At the r2SCAN level, the (100) surface of SnSi3 (P2/m) (22.8 Å film, hydrogen-capped) shows a distance between the slab's top and bottom atomic planes, not counting H of 21.93 Å and a minimum interatomic distance excluding H atoms of 2.319 Å.
According to PBE, a (100)-oriented surface of ordered Ge0.4Si0.6 (#12) (11.4 Å film, hydrogen-capped) has a distance between the slab's top and bottom atomic planes, not counting H of 10.26 Å and a minimum interatomic distance excluding H atoms of 2.352 Å.